formula & system & theory & result \\
\hline
second transition state of the Si-N bond-breaking wet-etch reaction between aqueous HCl and Si(OH)$_{3}$-NHSiH$_{3}$ (SiN_x cluster model) & 3 further explicit waters, etchant at 1 mol/L, its parts already together, associative path; at this point: Si-N breaks & B3LYP-D4/C-PCM & interatomic distance r(Si-N) for the bond to the departing group 2.490 Å; magnitude of the unstable-mode frequency 145 cm-1 \\
SiHCl$_{3}$ + SiH$_{3}$N(CH$_{3}$)$_{2}$ → SiHCl$_{2}$N(CH$_{3}$)$_{2}$ + SiH$_{3}$Cl (gas-phase ligand exchange) & - & ωB97X-D3(BJ) & length of the newly formed Si–N bond in the first product 1.69 Å; MBO(Si–N) for the new bond in the first product 1.24; q_Si (Hirshfeld, product 1) 0.37 e; r_Si–Cl (new bond in product 2) 2.05 Å; Mayer bond order between the newly bonded Si and Cl atoms in the second product 1.13; Hirshfeld partial charge q(Si) in the second product 0.34 e \\
transition state of the gas-phase reaction Si(CH3)3(N(CH3)2) + Si(NH2)4 → Si(CH3)3(NHSi(NH2)3) + HN(CH3)2 & singlet path; second reactant: a molecular model of an amino group; surface modeled: silicon nitride & ωB97X-D3(BJ) & interatomic distance R(Si-N) of the cleaving bond 1.90 Å; bond order (Mayer) of the Si–N bond undergoing cleavage 0.74; interatomic distance R(H-N) of the cleaving bond 1.51 Å; bond order (Mayer) of the H–N bond undergoing cleavage 0.29; r_Si–N (forming bond) 2.34 Å; Mayer bond order of the forming Si-N bond 0.41 \\
second transition state for cleavage of the Si-N bond in the silicon nitride cluster model Si(NH$_{2}$)$_{2}$F-NH$_{2}$ by aqueous OH⁻ & 3 further explicit waters, etchant at 1 mol/L, associative path; at this point: H transfer & B3LYP-D4/C-PCM & interatomic distance r(Si-N) for the bond to the departing group 1.753 Å; magnitude of the unstable-mode frequency 1046 cm-1 \\
the first intermediate in the aqueous cleavage of the Si-N bond of Si(NH2)(OH)2-N(SiH3)2 (a cluster model of silicon nitride) by HF & 3 further explicit waters, etchant at 1 mol/L, associative path; at this point: adduct & B3LYP-D4/C-PCM & interatomic distance r(Si-N) for the bond to the departing group 1.758 Å; Si-F bond length (entering group) 1.712 Å; bond angle between the newly attached and departing groups 96 ° \\
first transition state in the aqueous cleavage of the Si-N bond of Si(NH2)(OH)2-N(SiH3)2 (a cluster model of silicon nitride) by HF with H3O⁺ & 3 further explicit waters, etchant at 1 mol/L, its parts already together, associative path; at this point: Si-F forms and H transfer & B3LYP-D4/C-PCM & interatomic distance r(Si-N) for the bond to the departing group 1.709 Å; magnitude of the unstable-mode frequency 130 cm-1; length of the partially formed Si-F bond 2.385 Å; forming bond–leaving group bond angle 87 ° \\
second transition state in the aqueous cleavage of the Si-N bond of Si(NH2)3-NH2 (a cluster model of silicon nitride) by HF2⁻ with NH4⁺ & 3 further explicit waters, etchant at 1 mol/L, its parts already together, associative path; at this point: H transfer & B3LYP-D4/C-PCM & interatomic distance r(Si-N) for the bond to the departing group 1.818 Å; magnitude of the unstable-mode frequency 918 cm-1 \\
reactant complex of the gas-phase reaction Si(CH3)2(N(CH3)2)2 + Si(OH)(OSiH3)3 → Si(OH)(CH3)2(N(CH3)2) + Si(OSiH3)3(N(CH3)2) & singlet; second reactant: a molecular model of a lone silanol; surface modeled: silica & ωB97X-D3(BJ) & Si–N separation for the bond created by the reaction 3.77 Å; Si-N Mayer bond order (bond formed by the reaction) 0.00 \\
intermediate IM1 of aqueous-phase Si-N bond hydrolysis facilitated by H$_{3}$PO$_{4}$ in the Si3N4 model cluster Si(OH)$_{2}$F-NHSiH$_{3}$ & 3 further explicit waters, etchant at 1 mol/L, associative path; at this point: adduct & B3LYP-D4/C-PCM & interatomic distance r(Si-N) for the bond to the departing group 1.717 Å \\
fourth transition state in the aqueous cleavage of the Si-N bond of Si(NH2)3-NHSiH3 (a cluster model of silicon nitride) by HF with H3PO4 & 3 further explicit waters, etchant at 1 mol/L, its parts already together, associative path; at this point: H transfer & B3LYP-D4/C-PCM & interatomic distance r(Si-N) for the bond to the departing group 1.775 Å; magnitude of the unstable-mode frequency 477 cm-1 \\
second transition state for NH$_{3}$-assisted hydrolysis of the Si–N bond in the silicon nitride cluster model Si(NH$_{2}$)$_{2}$F-NHSiH$_{3}$ in aqueous solution & 3 further explicit waters, etchant at 1 mol/L, associative path; at this point: H transfer & B3LYP-D4/C-PCM & interatomic distance r(Si-N) for the bond to the departing group 1.742 Å; magnitude of the unstable-mode frequency 1010 cm-1 \\
second intermediate minimum along the reaction coordinate for Si–N scission by H$_{3}$PO$_{4}$ in the water-solvated silicon nitride model cluster SiF$_{3}$-N(SiH$_{3}$)$_{2}$ & 3 further explicit waters, etchant at 1 mol/L, associative path; at this point: adduct & B3LYP-D4/C-PCM & interatomic distance r(Si-N) for the bond to the departing group 1.962 Å; Si-O bond length (entering group) 1.663 Å; bond angle between the newly attached and departing groups 86 ° \\